{"formula": "Al3In2N5", "sg": "#166", "case": "(0001) in-plane biaxial strain of -1.2%", "xc": "DFT (PBE)", "remark": "doubtful", "conduction-band effective mass [m_e]": 0.36}
{"formula": "W2TeO9", "sg": "Cmmm", "case": "at 2.5 GPa", "xc": "DFT (PBE)", "remark": "doubtful", "conduction-band effective mass [m_e]": 0.26}
{"formula": "AlB7P8", "sg": "#187", "xc": "PBE+D3(BJ)", "conduction-band effective mass [m_e]": 0.39}
{"formula": "ilmenite-type lithium metaarsenate", "xc": "optB86b-vdW", "conduction-band effective mass [m_e]": 0.54}
{"formula": "MgP2S6Sn", "case": "2D sheet, biaxially strained in plane by +1.6%", "xc": "DFT (PBEsol)", "conduction-band effective mass [m_e]": 0.69}
{"formula": "In2LaLuO6", "sg": "#121", "xc": "DFT (r2SCAN)", "conduction-band effective mass [m_e]": 0.34}
{"formula": "LiNaNbO6Ta", "sg": "#146", "xc": "DFT (PBEsol)", "conduction-band effective mass [m_e]": 1.20}
{"formula": "BaHfO2S", "sg": "#123", "xc": "DFT (PBE)", "conduction-band effective mass [m_e]": 0.38}
{"formula": "Cs2S5Sb2SeZn2", "sg": "#8", "xc": "DFT (LDA)", "remark": "doubtful", "conduction-band effective mass [m_e]": 0.25}
{"formula": "zinc-blende germanium carbide", "case": "(110) in-plane biaxial strain of -2.25%", "xc": "GFN1-xTB (tight binding)", "conduction-band effective mass [m_e]": 0.35}
{"formula": "Ba3F2In2O5", "sg": "#139", "xc": "DFT (LDA)", "conduction-band effective mass [m_e]": 0.32}
{"formula": "N8Si5Zr", "sg": "#82", "xc": "GFN1-xTB (tight binding)", "conduction-band effective mass [m_e]": 4.13}
{"formula": "GaInO6Sc2", "sg": "#8", "xc": "DFT (PBEsol)", "conduction-band effective mass [m_e]": 0.40}
{"formula": "HfO8Zr3", "sg": "#115", "case": "(001) in-plane biaxial strain of -3%", "xc": "AM05", "conduction-band effective mass [m_e]": 0.92}
{"formula": "O8Ti3Zr", "sg": "#8", "case": "(100) biaxial strain, ε_∥ = +2.4%, ε_⊥ = 0", "xc": "DFT (LDA)", "conduction-band effective mass [m_e]": 2.25}
{"formula": "Cl4CuGa", "sg": "#10", "xc": "PBE+D3(BJ)", "conduction-band effective mass [m_e]": 0.68}
{"formula": "PbSnO3", "sg": "P4mm", "xc": "DFT (r2SCAN)", "conduction-band effective mass [m_e]": 0.28}
{"formula": "IMn2P", "sg": "#166", "xc": "DFT (PBE)", "conduction-band effective mass [m_e]": 0.62}
{"formula": "Al2BiO6Sc", "sg": "#146", "xc": "RPBE", "conduction-band effective mass [m_e]": 0.65}
{"formula": "BrCl5Cs2Pb2", "sg": "#65", "xc": "DFT (PBEsol)", "conduction-band effective mass [m_e]": 0.27}
{"formula": "Hf2O8SiZr", "sg": "#160", "case": "lattice fixed to that of Hf2ZrTiO8", "xc": "DFT (r2SCAN)", "conduction-band effective mass [m_e]": 1.42}
{"formula": "AlAsGaSb", "sg": "#156", "case": "(0001) in-plane biaxial strain of -2%", "xc": "PBE+D4", "remark": "doubtful", "conduction-band effective mass [m_e]": 0.30}
{"formula": "21R-SiC", "sg": "R3m", "case": "+3% uniaxial strain along [1-100]", "xc": "DFT (PBEsol)", "conduction-band effective mass [m_e]": 0.41, "observed": "unstrained SiC (α, wurtzite, P63mc): electron mass = 0.6 m_e"}
{"formula": "GeSi4", "sg": "#74", "xc": "DFT (PBE)", "conduction-band effective mass [m_e]": 0.25}
{"formula": "AlInSeTe", "sg": "#156", "case": "(0001) in-plane biaxial strain of -0.8%", "xc": "DFT (LDA)", "conduction-band effective mass [m_e]": 0.12}
{"formula": "GeHfO8Ti2", "sg": "#25", "case": "(001) in-plane biaxial strain of -2%", "xc": "SCAN", "conduction-band effective mass [m_e]": 0.59}
{"formula": "KCuO", "sg": "I4/mmm", "xc": "DFT (PBEsol)", "conduction-band effective mass [m_e]": 0.51}
{"formula": "AlGaIn2O6", "sg": "#8", "case": "+3.38% [100]/[010] shear strain", "xc": "optB88-vdW", "remark": "doubtful: the differences between the cells may be largely numerical noise or rounding", "conduction-band effective mass [m_e]": 0.25}
{"formula": "Ca2O6PbZr", "sg": "#225", "xc": "DFT (PBE)", "remark": "doubtful", "conduction-band effective mass [m_e]": 0.38}
{"formula": "AgH4NaPd", "sg": "#131", "xc": "DFT (PBE)", "remark": "doubtful", "conduction-band effective mass [m_e]": 0.33}
{"formula": "defect chalcopyrite zinc gallium selenide", "sg": "#82", "xc": "GLLB-SC", "conduction-band effective mass [m_e]": 0.16}
{"formula": "zinc silicon nitride (ZnSiN2)", "sg": "#14", "case": "(001) in-plane biaxial strain of -1%", "xc": "DFT (LDA)", "conduction-band effective mass [m_e]": 0.39}